First-principles data

1. AlIn7As3Sb5 (P3m1): PET-OMat-S (machine-learned potential) min. optical phonon freq. at Γ (imag. as negative) 18.25 1/cm
2. GaAl7P4As4 (Pmm2): PET-OMAD-S (machine-learned potential) min. optical phonon freq. at Γ (imag. as negative) 76.47 1/cm
3. NbYO2Se2 (P-4m2): PBE min. optical phonon freq. at Γ (imag. as negative) -103.7 1/cm
4. AuBr (P42/ncm), +1.6% biaxial strain in the (001) plane: PBE+D3(BJ) min. optical phonon freq. at Γ (imag. as negative) 22.41 1/cm, ε∞ (isotropic average) 6.073, directionally averaged long-wavelength refractive index 2.464
5. K2TaNbO6 (P4/mmm), +0.5% biaxial strain in the (110) plane: PBEsol min. optical phonon freq. at Γ (imag. as negative) -171.7 1/cm
6. beta-cristobalite SiO2 (I-42d), biaxially strained by +1% in the (001) plane, cell otherwise fixed: PBE min. optical phonon freq. at Γ (imag. as negative) 109.8 1/cm, ε∞ (isotropic average) 2.178, directionally averaged long-wavelength refractive index 1.476, ne − no 0.000 [experiment: unstrained SiO2 (amorphous): electronic permittivity 2.25, refractive index 1.46 (glass); unstrained SiO2 (quartz, P3121): size of the birefringence 0.0088 (single crystal, at 1000 nm)]
7. ScGa3C3 (P-6m2): LDA min. optical phonon freq. at Γ (imag. as negative) 54.04 1/cm
8. ordered W0.5Mo0.5Se2 (P-6m2): GFN1-xTB (tight binding) min. optical phonon freq. at Γ (imag. as negative) 20.21 1/cm
9. ordered Cd0.5Zn0.5Se (P3m1): r2SCAN min. optical phonon freq. at Γ (imag. as negative) 42.51 1/cm
10. Ga4Te2SeS (P3m1): MACE-MPA-0+D3(BJ) (machine-learned potential) min. optical phonon freq. at Γ (imag. as negative) 13.96 1/cm
11. ordered ZnSe0.5Te0.5 (P3m1), biaxially strained by +3% in the (0001) plane, cell otherwise fixed: PBEsol+D3 min. optical phonon freq. at Γ (imag. as negative) 41.75 1/cm
12. SnAl3 (I4/mmm): PET-OMat-S (machine-learned potential) min. optical phonon freq. at Γ (imag. as negative) 78.42 1/cm
13. MoSe2, atomically thin sheet, isotropic in-plane strain of +1.5%: GFN1-xTB (tight binding) min. optical phonon freq. at Γ (imag. as negative) 137.1 1/cm
14. ordered Zr0.5Ti0.5O2 (Cmmm), +1.5% [001] uniaxial strain: rigid-ion Morse (force field) min. optical phonon freq. at Γ (imag. as negative) 179.0 1/cm
15. Al2YLaO6 (R32): MACE-MPA-0 (machine-learned potential) min. optical phonon freq. at Γ (imag. as negative) -76.40 1/cm
16. cubic perovskite CaCsCl3 (Pm-3m): PBE min. optical phonon freq. at Γ (imag. as negative) 41.78 1/cm
17. Pb2SnS3 (Immm), ε_biax = +3% in the (001) plane: PET-MAD-S 1.6 (machine-learned potential) min. optical phonon freq. at Γ (imag. as negative) -131.8 1/cm
18. MgCuSSe (Pmm2): PET-OMat-S (machine-learned potential) min. optical phonon freq. at Γ (imag. as negative) 75.97 1/cm
19. cubic perovskite HfSrO3: r2SCAN min. optical phonon freq. at Γ (imag. as negative) 33.74 1/cm
20. Ca6N2PAs (P4/mmm): PET-OMat-S (machine-learned potential) min. optical phonon freq. at Γ (imag. as negative) 78.79 1/cm
21. SnMoS4 (P-6m2): LDA min. optical phonon freq. at Γ (imag. as negative) 38.29 1/cm
22. hcp Mg, ε_biax = -1% in the (0001) plane: EAM (force field) min. optical phonon freq. at Γ (imag. as negative) 118.3 1/cm
23. monoclinic Ag2CO3, ε_biax = +3% in the (100) plane: PET-OMAD-S+D3(BJ) (machine-learned potential) min. optical phonon freq. at Γ (imag. as negative) 20.37 1/cm
24. hexagonal close-packed Ru, ε_biax = -1% in the (0001) plane: optB88-vdW min. optical phonon freq. at Γ (imag. as negative) 186.7 1/cm